* wurtzite GaN, O–vacancy complex (ON–VGa), charge -1, spin 1/2, about C1 symmetry, nucleus: Ga with 4 N at 1.95 to 1.96 Å, 3.49 Å from the atom with the most spin: r2SCAN on HSE06 geometries (remark: the isotropic part lacks core polarization; in a test radical the isotropic part was over 25% off the all-electron value) isotropic ⁶⁹Ga hyperfine coupling a -8.77 MHz, axial ⁶⁹Ga hyperfine coupling b (A∥ = a + 2b) 0.49 MHz